DFT results

We ran r²SCAN+rVV10 on CsLa₂CuSe₄ [No. 63] and found that its Cs 5p electron count per atom (filled states) is 6.0, its occupied Cs 5p band center relative to the valence band maximum is -8.12 eV, its La 5d electron count per atom (filled states) is 1.8, its La 4f electron count per atom (filled states) is 0.2, its occupied La 4f band center relative to the valence band maximum is -1.47 eV and its Cu 3d electron count per atom (filled states) is 9.8.

We ran DFT (r2SCAN) on CuIn₄SnS₈ [No. 160] and found that its occupied Sn 5s band center relative to the Fermi level is -7.05 eV, its Sn 5p electron count per atom (filled states) is 1.8, its S 3p electron count per atom (filled states) is 4.7 and its occupied S 3p band center relative to the Fermi level is -4.12 eV.

When TiNb2Se4S2 [R3m] is calculated with r²SCAN+rVV10, the cell volume per atom is 22 Å^3/atom.

When BaPd₉Ge₂ [No. 141] is calculated with DFT (r2SCAN), the ρλ along the worst axis is 25.8 ×10⁻¹⁶ Ω m².

We ran DFT (r2SCAN) on La₂AgC [No. 63] and found that its elastic stiffness constant C11 is 89.9 GPa, its elastic stiffness constant C12 is 42.1 GPa, its elastic stiffness constant C13 is 36.3 GPa, its elastic stiffness constant C22 is 112 GPa, its elastic stiffness constant C23 is 43.1 GPa and its elastic stiffness constant C33 is 102 GPa.

When Na2Ni(CN)4·3H2O [P-1] is calculated with r²SCAN+rVV10 shifted to the HSE06 gap, the static refractive index n(0) is 1.62, the electronic contribution to the dielectric constant is 2.63, the refractive index at 589 nm is 1.65, the static electronic birefringence is 0.190, the birefringence Δn at 589 nm is 0.191 and the Abbe coefficient is 31.

We ran DFT (r2SCAN) on Sc2Se2S [C2/m] and found that its mh* (6° from a*) is 0.32 m_0, its hole effective mass along the b axis is 0.68 m_0 and its hole effective mass mh* at 6° from [001] is 1.1 m_0.

We ran DFT (r2SCAN) on Ti3InC2 [P63/mmc] and found that its ρλ along the worst axis is 52.5 ×10⁻¹⁶ Ω m².

When K2(H6TeO6)(SeO4) [C2/c] is calculated with DFT (r2SCAN), the E_form is -1.2 eV per atom.

We ran DFT (r2SCAN) on Cu₂AsSeS₂ [No. 36] and found that its position of the reflectivity dip is 690 nm and its reflectance at the dip is 21 %.

We ran DFT (r2SCAN) on Y3Rh2Ga9 [Immm] and found that its plasma energy is 3.07 eV, its square root of the mean-square Fermi velocity is 4.28 ×10⁵ m/s, its ρ0λ product is 26.0 ×10⁻¹⁶ Ω m², its minimum plasma frequency is 2.78 eV, its largest intraband plasma frequency is 3.59 eV and its ρλ product along the best axis is 21.3 ×10⁻¹⁶ Ω m².

We ran DFT (r2SCAN) on Pd₈In₂Sn [No. 12] and found that its reflectance at 450 nm is 52 %, its reflectance at 550 nm is 56 %, its reflectance at 633 nm is 59 % and its reflectance at 650 nm is 60 %.

We ran DFT (r2SCAN) on Fe₄Pt₅Ag [No. 123] and found that its width of the hyperbolic region is 0.00 eV and its mean imaginary part of the interband dielectric function from 800 to 2500 nm is 25.

When La₅Si₂P₂ [No. 64] is calculated with r²SCAN+rVV10, the average La Bader charge is 1.35 e, the average Si Bader charge is -1.58 e and the average P Bader charge is -1.80 e.

We ran r²SCAN+rVV10 on Lu2CAt2 [P-3m1] and found that its energy above the convex hull is 0.0 meV atom⁻¹, its volumetric mass density is 9.78 g cm⁻³, its energy of formation including the spin-orbit interaction is -0.875 eV per atom and its total DOS at the Fermi energy calculated with SOC is 0.15 per eV per atom.

We ran DFT (r2SCAN) on Pd5Pb3 [C2/c] and found that its Pd 4d electron count per atom (filled states) is 9.4, its occupied Pd 4d band center relative to the Fermi level is -2.92 eV, its Pb 6s electron count per atom (filled states) is 1.6, its occupied Pb 6s band center relative to the Fermi level is -8.99 eV, its Pb 6p electron count per atom (filled states) is 2.4 and its occupied Pb 6p band center relative to the Fermi level is -3.43 eV.